Calculated properties

orthorhombic ThLa2Si6CN10 (Cmm2, #35) by fully quasi-harmonic phonons in HSE06 (with r2SCAN's k-mesh correction) → mean linear thermal expansion at 300 K in the full quasi-harmonic approximation by HSE06 3.4 10⁻⁶/K
sodalite-type Mg4P6N12S by fully quasi-harmonic phonons in HSE06 (with r2SCAN's k-mesh correction) → mean linear thermal expansion at 300 K in the full quasi-harmonic approximation by HSE06 2.6 10⁻⁶/K
orthorhombic Pt3CaO6 (Cmmm, #65) by fully quasi-harmonic phonons in HSE06 (with r2SCAN's k-mesh correction) → mean linear thermal expansion at 300 K in the full quasi-harmonic approximation by HSE06 4.8 10⁻⁶/K
Si3PON5 (P21) by fully quasi-harmonic phonons in HSE06 (with r2SCAN's k-mesh correction) → mean linear thermal expansion at 300 K in the full quasi-harmonic approximation by HSE06 1.1 10⁻⁶/K
α-silver gallate by fully quasi-harmonic phonons in HSE06 (with r2SCAN's k-mesh correction) → mean linear thermal expansion at 300 K in the full quasi-harmonic approximation by HSE06 8.6 10⁻⁶/K
monoclinic GeSi2N4 (P2_1/m, #11) by fully quasi-harmonic phonons in HSE06 (with r2SCAN's k-mesh correction) → mean linear thermal expansion at 300 K in the full quasi-harmonic approximation by HSE06 1.1 10⁻⁶/K
orthorhombic LaGaO3 (Pnma) by fully quasi-harmonic phonons in HSE06 (with r2SCAN's k-mesh correction) → mean linear thermal expansion at 300 K in the full quasi-harmonic approximation by HSE06 7.7 10⁻⁶/K; vs experiment: linear thermal expansion coefficient 9 10⁻⁶/K (303 to 773 K)
tetragonal Al2LiPS2 (I-4m2, #119) by fully quasi-harmonic phonons in HSE06 (with r2SCAN's k-mesh correction) → mean linear thermal expansion at 300 K in the full quasi-harmonic approximation by HSE06 7.5 10⁻⁶/K
cubic Al3GaN4 (P-43m, #215) by fully quasi-harmonic phonons in HSE06 (with r2SCAN's k-mesh correction) → mean linear thermal expansion at 300 K in the full quasi-harmonic approximation by HSE06 3.1 10⁻⁶/K
rhombohedral ScRhB2O6 (R-3, #148) by fully quasi-harmonic phonons in HSE06 (with r2SCAN's k-mesh correction) → mean linear thermal expansion at 300 K in the full quasi-harmonic approximation by HSE06 4.3 10⁻⁶/K